Computed values

Mn2NiBe (P4mm) by r²SCAN+rVV10 -> formation energy -0.15 eV per atom
NaGdCuI5 (P-1, triclinic) by r²SCAN -> formation energy -1.20 eV per atom